Simulation summary

Compound; Symmetry; System; Theory; Remark; Result
AsB3PSb; P3m1; -; DFT (PBEsol); -; "elastic constant C13 41.66 GPa; elastic constant C33 327.7 GPa; elastic constant C44 104.3 GPa; Poisson's ratio (Hill average) 0.162; Vickers hardness (empirical estimate) 17.46 GPa; longitudinal speed of sound in a polycrystal 7.537 km/s"
ordered Sr1.5Ca0.5NCl; R-3m; -; optB88-vdW; -; computed smallest direct gap 1.345 eV
Ir2Pd3; C2/m; -; DFT (PBEsol); -; density of states within about 0.4 eV of the Fermi level 1.253 states/eV per atom
L12 MgPt3; -; -; DFT (PBEsol); without LO-TO splitting; top optical phonon 285 cm-1
CdPbSSe; C2/m; -; DFT (PBEsol); -; energy of formation -0.5 eV/atom
Be2Hg2S5Zn; I-4m2; -1.2% uniaxial strain parallel to [110]; DFT (PBEsol); -; lowest optical phonon at the zone centre (negative if imaginary) 23.55 cm⁻¹
GaHf2Mn3; R-3m; -; DFT (PBEsol); -; bulk modulus 199 GPa
palladium(II) selenite (PdSeO3); P2_1/m; ε_biax = -0.8% in the (001) plane; r2SCAN+rVV10; -; "energy relative to the unstrained cell 0.271 meV/atom; mean in-plane stress, positive in tension -0.319 GPa"